DFT results

r2SCAN meta-GGA run on EuCuP (space group P63/mmc) finished: net spin moment = 2.34 μ_B/atom
r2SCAN+rVV10 run on calcite-type AlBO3 (space group R-3c) finished: mass per unit volume = 3.62 g/cm³, energy relative to competing phases = -21 meV per atom, energy of cohesion = 6.73 eV per atom
r2SCAN meta-GGA run on CuBe2O2F (space group P63/mmc) finished: incompressibility = 172 GPa
Our DFT code (PBE) run on Pd/Pt(111) at −2% strain, 150 °C finished: d-band centre (εd) = -1.95 eV, lowest ΔE for place exchange with the second layer = -0.08 eV, ΔE_ads(CO) = -1.74 eV, M-CO stretch of top-site CO = 458 cm^-1
r2SCAN+D4 run on CdCl2 (space group I41/amd, #141) finished: electron DOS mass = 0.42 m_0, closest approach in energy of the next band to the lowest conduction band in the vicinity of the CBM = 0.73 eV, smallest principal value of the conduction-band effective mass tensor = 0.37 m_0, maximum directional electron effective mass = 0.55 m_0, energy separation to the next conduction band at the CBM = 0.81 eV, hole DOS mass = 16.45 m_0
r2SCAN+rVV10 run on CuY2O2I3 (space group P4/nmm, #129) finished: atomic volume = 24.2 Å^3/atom
RPBE run on (11-21) Pd6Ge2P surface (space group P-62m, #189) (remark: on the PdP side of (11−21), nearest to Pd) finished: RPBE energy of CH4 fragments coadsorbed on neighboring sites = 1.21 eV
VASP (PBEsol) run on CuInS2, doped with 10^18.6 cm⁻³ Cd, grown at 950 °C with anion share 1 and copper share 1 finished: log10 of the hole concentration in cm⁻³ = 20.70, log10 of the compensating charge concentration in cm⁻³ = 18.46, chemical-potential supersaturation = -0.485 eV
r2SCAN meta-GGA run on Rh2ErB2C (space group I4/mmm, #139) (remark: 4f moments left out) finished: net spin moment = 0.00 μ_B/atom
r2SCAN+rVV10 run on AlAsO4 (space group Cmmm, #65) finished: mass per unit volume = 5.16 g/cm³, energy relative to competing phases = -99 meV per atom, energy of cohesion = 5.27 eV per atom; vs measured: AlAsO4 (alarsite, P3121): density 3.32 g/cm³
rev-vdW-DF2 run on NbTe3 (space group P21/m, #11) finished: mass per unit volume = 7.25 g/cm³, energy relative to competing phases = 58 meV per atom, total DOS at the Fermi energy = 0.41 per eV per atom
r2SCAN, averaged at 300 K run on AlTlF6 (space group R-3, #148) finished: direction-averaged hole mass = 3.88 m_0
r2SCAN meta-GGA run on FePS (space group P21/c, #14) finished: mass per unit volume = 4.99 g/cm³, energy relative to competing phases = -22 meV per atom, energy of cohesion = 4.17 eV per atom; vs measured: density 4.84 g/cm³ (arsenopyrite type, 298 K, X-ray density)
HSE06 hybrid DFT run on 3-fold coordinated VO with a neighboring Sn atom in HfO2 for Δμ(O) = −3.9 eV finished: thermal depth of the first trapped electron = 2.30 eV, relaxation energy of the first added electron = 1.68 eV, U_eff = -0.621 eV, binding energy Eb = 0.417 eV
VASP (PBEsol with hybrid band edges) run on InSe with 40% GaSe, doped with 10^16.7 cm⁻³ Cd, grown at 650 °C with anion share 0.89 (remark: in holes, at the solubility limit) finished: log10 of the doping limit in cm⁻³ = 16.19
r2SCAN+rVV10 run on Tl2Cs3Cl9 (space group P-3m1, #164) finished: mass per unit volume = 4.41 g/cm³, energy relative to competing phases = 15 meV per atom, energy of cohesion = 2.98 eV per atom
r2SCAN meta-GGA run on Cu2ThP2 (space group P4/nmm, #129) finished: formation energy per atom = -0.68 eV per atom
r2SCAN meta-GGA run on Be2CdSiSe5 (space group P1, #1) finished: formation energy per atom = -0.69 eV per atom
RPBE against the same structure run on PtTl (space group P6/mmm), compare: structure finished: RPBE energy above the lower-energy polymorph in the attempt's report = 6 meV per atom
r2SCAN+rVV10 run on Th2N2Se (space group P-3m1, #164) finished: atomic volume = 20.1 Å^3/atom
r2SCAN+rVV10 run on Ba3Ir4Sn4 (space group I-43m), (321) surface finished: surface energy σ = 1.14 J/m^2
RPBE run on Ag3Te2 (space group P4/nmm), compare: mixture finished: V0 (RPBE) = 32.55 Å^3/atom, formation energy computed using the RPBE functional = -0.037 eV per atom
DFT (PBEsol) run on Zr-first Sc3Si5/Si interface with 1/3 Al in plane 1 and a doping concentration of 3 × 10²⁰ cm⁻³ finished: work of separation = 2.70 J/m^2, Fermi level depth in the slab's bands = 0.00 eV
r2SCAN meta-GGA run on Y2TeS2 (space group Immm, #71) finished: atomic volume = 30.3 Å^3/atom
r2SCAN+rVV10 run on (331) Au2ScCa surface (space group Fm-3m, #225) finished: surface energy σ = 1.10 J/m^2
r2SCAN+rVV10 run on Ni6InTe2 (space group I4mm), (001) surface finished: surface energy σ = 0.55 J/m^2
HSE (33% exact exchange) defect energies in mass action run on SnSe grown at 300 °C (anion share 1) with Na at a doping level of 10^18.3 cm⁻³ finished: log10 of the hole concentration in cm⁻³ = 18.34, chemical-potential supersaturation = -0.101 eV
DFT (PBE) run on CoSi2 on Si, type A, 2/3 B in plane 2, doped to 2 × 10²⁰ cm⁻³ finished: work of separation = 2.75 J/m^2
r2SCAN meta-GGA run on Sn2Cu2Ni2K (space group R-3m, #166) finished: formation energy per atom = -0.07 eV per atom
HSE (32% exact exchange) run on C in Al12Ga36N48 at +1% strain finished: energy relative to the unstrained binaries = 2 meV per cation
r2SCAN meta-GGA run on Zn2Cu2S3 (space group P3m1, #156) finished: net spin moment = 0.00 μ_B/atom
r2SCAN broken-symmetry total energies run on NV⁻ center with Sn at a back site in 3C-SiC with 1.9% ¹³C and 2.7% ²⁹Si finished: E_singlet − E_triplet = 0.16 eV